First-principles data

| compound | symmetry | method | remark | result |
|---|---|---|---|---|
| indium aluminum nitride In<sub>3</sub>AlN<sub>4</sub> | Cm | r2SCAN | signs depend on the cell's orientation | piezoelectric stress coefficient (e31) 0.59 C/m²; piezoelectric stress coefficient (e32) 0.00 C/m²; piezoelectric stress coefficient (e33) -0.52 C/m²; piezoelectric stress coefficient (e35) 0.21 C/m² |
| copper indium gallium sulfide Cu<sub>2</sub>InGaS<sub>4</sub> | I-42m | r2SCAN | signs depend on the cell's orientation | piezoelectric stress coefficient (e14) -0.24 C/m²; piezoelectric stress coefficient (e36) -0.11 C/m² |